Q: What does rev-vdW-DF2 give for the reaction Ru(EtCp)(dmpd)* + O* → Ru(CH3C(CH)CHC(CH2)CH3)(EtCp)* + OH* on Ru(10-15) (dmpd: 2,4-dimethylpentadienyl)?
A: The d(C–H) at the transition state for the bond being cleaved is 1.35 Å, the H···O distance in the TS geometry (bond making) is 1.35 Å, the absolute value of the transition-state imaginary frequency, frozen slab is 1308 1/cm, the net Bader charge of the adsorbate at the transition state is -1.28 e and the zero-point energy correction to the forward activation energy is -0.22 eV.

Task: estimate the rev-vdW-DF2 result for H atom transfer from adsorbed CH3CH2CH2C to the Si-terminated (112) surface of tetragonal WSi2, leaving CH3CH2CHC*.
Answer: d(C–H) at the transition state for the bond being cleaved 1.61 Å, absolute value of the transition-state imaginary frequency, frozen slab 1132 1/cm, net Bader charge of the adsorbate at the transition state -1.74 e and zero-point energy correction to the forward activation energy -0.18 eV

Task: estimate the rev-vdW-DF2 result for RuSi(110) (CsCl type, Ru/Si-terminated): cyclo[CH2CH2CH2CH2CH2CH]* → cyclo[CH2CH2CH2CH2CHCH]* + H*.
Answer: d(C–H) at the transition state for the bond being cleaved 1.57 Å, absolute value of the transition-state imaginary frequency, frozen slab 639 1/cm, net Bader charge of the adsorbate at the transition state -0.11 e and zero-point energy correction to the forward activation energy -0.12 eV

Task: estimate the rev-vdW-DF2 result for the H-transfer step from adsorbed CH2C(CH2)OH to the Ni(111) surface, CH2C(CH2)OH* → CH2C(CH)OH* + H*.
Answer: d(C–H) at the transition state for the bond being cleaved 1.73 Å, absolute value of the transition-state imaginary frequency, frozen slab 802 1/cm, net Bader charge of the adsorbate at the transition state -0.48 e and zero-point energy correction to the forward activation energy -0.13 eV